First-principles data

compound, system, theory, remark, energy relative to the polar form [meV per 5-atom cell]
"2D In2Se3 (monolayer, structure type α-In2Se3)", "in a form with sixfold metals and the middle anion moved along a lattice vector, on its own relaxed lattice", LDA, not checked against measurements, -44.20
"Ga2Se3 (monolayer, structure type α-In2Se3)", "at +2% biaxial strain, in a form with sixfold metals and the middle anion centred (AbCaB), on the polar form's lattice", LDA, not checked against measurements, 426.24
"Ga2S3 (monolayer, structure type α-In2Se3)", "in a form that is polar, but stacked as AbBaC, on the polar form's lattice", LDA, not checked against measurements, 8.45